Calculated properties

formula & functional & remark & result \\
\hline
Cl-doped amorphous In-Ga-O (one Cl_O, In:Ga = 1:1) & HSE06 (relaxed in HSE06) & a learned potential made the glass; not checked against measurements; the sites that gave a value needn't be typical & standard deviation over sites of the reaction energy of filling the O vacancy (from ½Cl2, charge 0 when empty and +1 when filled, Fermi level at the conduction band minimum) 0.54 eV \\
Cl on O's site in amorphous In-Ga-Zn oxide (In:Ga:Zn = 1:1:4) & r2SCAN meta-GGA & a learned potential made the glass; not checked against measurements; the sites that gave a value needn't be typical & standard deviation over sites of the reaction energy of filling the O vacancy (from ½Cl2, charge 0 when empty and +1 when filled, Fermi level at the conduction band minimum) 0.16 eV; standard deviation over sites of the reaction energy of filling the O vacancy (from ½Cl2, charge +2 when empty and +1 when filled, Fermi level at the conduction band minimum) 0.26 eV \\
N on O's site in amorphous In-Ga-Zn oxide (In:Ga:Zn = 1:1:2) & HSE06 (relaxed in HSE06) & a learned potential made the glass; not checked against measurements, and a related check on crystals missed & standard deviation over sites of the reaction energy of filling the O vacancy (from ½N2, charge 0 when empty and -1 when filled, Fermi level at the conduction band minimum) 0.51 eV; standard deviation over sites of the reaction energy of filling the O vacancy (from ½N2, charge +2 when empty and -1 when filled, Fermi level at the conduction band minimum) 0.58 eV \\
O-site F dopant in amorphous InGaZnO (In/Ga/Zn = 5/1/6) & DD-PBE0 & a learned potential made the glass; not checked against measurements & standard deviation over sites of the reaction energy of filling the O vacancy (from ½F2, charge 0 when empty and +1 when filled, Fermi level at the conduction band minimum) 0.49 eV \\
Cl-doped amorphous In-Ga-O (one Cl_O, In:Ga = 1:2) & HISS & a learned potential made the glass; not checked against measurements & standard deviation over sites of the reaction energy of filling the O vacancy (from ½Cl2, charge 0 when empty and +1 when filled, Fermi level at the conduction band minimum) 0.95 eV; standard deviation over sites of the reaction energy of filling the O vacancy (from ½Cl2, charge +2 when empty and +1 when filled, Fermi level at the conduction band minimum) 0.89 eV \\
F on O's site in amorphous In-Ga-Zn oxide (In:Ga:Zn = 4:1:1) & r2SCAN meta-GGA & a learned potential made the glass; not checked against measurements; the sites that gave a value needn't be typical & standard deviation over sites of the reaction energy of filling the O vacancy (from ½F2, charge 0 when empty and +1 when filled, Fermi level at the conduction band minimum) 0.17 eV; standard deviation over sites of the reaction energy of filling the O vacancy (from ½F2, charge +2 when empty and +1 when filled, Fermi level at the conduction band minimum) 0.31 eV \\
N-doped amorphous In-Ga-O (one N_O, In:Ga = 3:1) & HSE06 (relaxed in HSE06) & a learned potential made the glass; not checked against measurements, and a related check on crystals missed & standard deviation over sites of the reaction energy of filling the O vacancy (from ½N2, charge +2 when empty and -1 when filled, Fermi level at the conduction band minimum) 0.70 eV \\
Cl_O defect in amorphous InGaZnO4 with a low mass density of 5.53 g cm⁻³ & HSE06 hybrid DFT & a learned potential made the glass; not checked against measurements; the sites that gave a value needn't be typical & standard deviation over sites of the reaction energy of filling the O vacancy (from ½Cl2, charge 0 when empty and +1 when filled, Fermi level at the conduction band minimum) 0.46 eV; standard deviation over sites of the reaction energy of filling the O vacancy (from ½Cl2, charge +2 when empty and +1 when filled, Fermi level at the conduction band minimum) 0.65 eV \\
N on O's site in amorphous In-Ga-Zn oxide (In:Ga:Zn = 3:1:2) & HISS & a learned potential made the glass; not checked against measurements, and a related check on crystals missed; the sites that gave a value needn't be typical & standard deviation over sites of the reaction energy of filling the O vacancy (from ½N2, charge 0 when empty and -1 when filled, Fermi level at the conduction band minimum) 0.41 eV; standard deviation over sites of the reaction energy of filling the O vacancy (from ½N2, charge +2 when empty and -1 when filled, Fermi level at the conduction band minimum) 1.11 eV \\
O-site F dopant in amorphous InGaZnO (In/Ga/Zn = 1/4/1) & HSE06 (relaxed in HSE06) & a learned potential made the glass; not checked against measurements & standard deviation over sites of the reaction energy of filling the O vacancy (from ½F2, charge 0 when empty and +1 when filled, Fermi level at the conduction band minimum) 0.48 eV; standard deviation over sites of the reaction energy of filling the O vacancy (from ½F2, charge +2 when empty and +1 when filled, Fermi level at the conduction band minimum) 0.54 eV \\
N_O in a-Ga2O3 & r2SCAN meta-GGA & a learned potential made the glass; not checked against measurements, and a related check on crystals missed & standard deviation over sites of the reaction energy of filling the O vacancy (from ½N2, charge 0 when empty and -1 when filled, Fermi level at the conduction band minimum) 0.52 eV; standard deviation over sites of the reaction energy of filling the O vacancy (from ½N2, charge +2 when empty and -1 when filled, Fermi level at the conduction band minimum) 0.81 eV \\
Cl on O's site in amorphous Ga-Zn oxide (Ga:Zn = 1:5) & r2SCAN meta-GGA & a learned potential made the glass; not checked against measurements & standard deviation over sites of the reaction energy of filling the O vacancy (from ½Cl2, charge 0 when empty and +1 when filled, Fermi level at the conduction band minimum) 0.54 eV; standard deviation over sites of the reaction energy of filling the O vacancy (from ½Cl2, charge +2 when empty and +1 when filled, Fermi level at the conduction band minimum) 0.61 eV \\
O-site N dopant in amorphous InGaZnO (In/Ga/Zn = 3/2/1) & HSE06 hybrid DFT & a learned potential made the glass; not checked against measurements, and a related check on crystals missed & standard deviation over sites of the reaction energy of filling the O vacancy (from ½N2, charge 0 when empty and -1 when filled, Fermi level at the conduction band minimum) 0.49 eV; standard deviation over sites of the reaction energy of filling the O vacancy (from ½N2, charge +2 when empty and -1 when filled, Fermi level at the conduction band minimum) 0.65 eV \\
N on O's site in amorphous In-Ga-Zn oxide (In:Ga:Zn = 2:1:2) & HSE06 (relaxed in HSE06) & a learned potential made the glass; not checked against measurements, and a related check on crystals missed & standard deviation over sites of the reaction energy of filling the O vacancy (from ½N2, charge 0 when empty and -1 when filled, Fermi level at the conduction band minimum) 0.48 eV \\
O-site F dopant in amorphous InGaZnO (In/Ga/Zn = 5/1/3) & HSE06 hybrid DFT & a learned potential made the glass; not checked against measurements; the sites that gave a value needn't be typical & standard deviation over sites of the reaction energy of filling the O vacancy (from ½F2, charge 0 when empty and +1 when filled, Fermi level at the conduction band minimum) 0.40 eV; standard deviation over sites of the reaction energy of filling the O vacancy (from ½F2, charge +2 when empty and +1 when filled, Fermi level at the conduction band minimum) 0.30 eV \\
F on O's site in amorphous In-Ga-Zn oxide (In:Ga:Zn = 3:1:1) & HSE06 (relaxed in HSE06) & a learned potential made the glass; not checked against measurements; the sites that gave a value needn't be typical & standard deviation over sites of the reaction energy of filling the O vacancy (from ½F2, charge 0 when empty and +1 when filled, Fermi level at the conduction band minimum) 0.54 eV; standard deviation over sites of the reaction energy of filling the O vacancy (from ½F2, charge +2 when empty and +1 when filled, Fermi level at the conduction band minimum) 0.53 eV \\
N-doped amorphous In-Zn-O (one N_O, In:Zn = 1:1) & DD-PBE0 & a learned potential made the glass; not checked against measurements, and a related check on crystals missed & standard deviation over sites of the reaction energy of filling the O vacancy (from ½N2, charge 0 when empty and -1 when filled, Fermi level at the conduction band minimum) 0.34 eV; standard deviation over sites of the reaction energy of filling the O vacancy (from ½N2, charge +2 when empty and -1 when filled, Fermi level at the conduction band minimum) 0.57 eV \\
N on O's site in amorphous In-Ga-Zn oxide (In:Ga:Zn = 2:1:1) & r2SCAN meta-GGA & a learned potential made the glass; not checked against measurements, and a related check on crystals missed & standard deviation over sites of the reaction energy of filling the O vacancy (from ½N2, charge 0 when empty and -1 when filled, Fermi level at the conduction band minimum) 0.55 eV; standard deviation over sites of the reaction energy of filling the O vacancy (from ½N2, charge +2 when empty and -1 when filled, Fermi level at the conduction band minimum) 0.60 eV \\
F-doped amorphous In-Ga-O (one F_O, In:Ga = 2:1) & HISS & a learned potential made the glass; not checked against measurements; the sites that gave a value needn't be typical & standard deviation over sites of the reaction energy of filling the O vacancy (from ½F2, charge 0 when empty and +1 when filled, Fermi level at the conduction band minimum) 0.27 eV; standard deviation over sites of the reaction energy of filling the O vacancy (from ½F2, charge +2 when empty and +1 when filled, Fermi level at the conduction band minimum) 0.48 eV \\
O-site Cl dopant in amorphous InGaZnO (In/Ga/Zn = 10/1/1) & DD-PBE0 & a learned potential made the glass; not checked against measurements; the sites that gave a value needn't be typical & standard deviation over sites of the reaction energy of filling the O vacancy (from ½Cl2, charge 0 when empty and +1 when filled, Fermi level at the conduction band minimum) 0.85 eV; standard deviation over sites of the reaction energy of filling the O vacancy (from ½Cl2, charge +2 when empty and +1 when filled, Fermi level at the conduction band minimum) 0.23 eV \\
F-doped amorphous In-Zn-O (one F_O, In:Zn = 1:3) & HSE06 (relaxed in HSE06) & a learned potential made the glass; not checked against measurements; the sites that gave a value needn't be typical & standard deviation over sites of the reaction energy of filling the O vacancy (from ½F2, charge 0 when empty and +1 when filled, Fermi level at the conduction band minimum) 0.35 eV; standard deviation over sites of the reaction energy of filling the O vacancy (from ½F2, charge +2 when empty and +1 when filled, Fermi level at the conduction band minimum) 0.42 eV \\
N-doped amorphous In-Zn-O (one N_O, In:Zn = 2:1) & HSE06 hybrid DFT & a learned potential made the glass; not checked against measurements, and a related check on crystals missed & standard deviation over sites of the reaction energy of filling the O vacancy (from ½N2, charge +2 when empty and -1 when filled, Fermi level at the conduction band minimum) 0.93 eV \\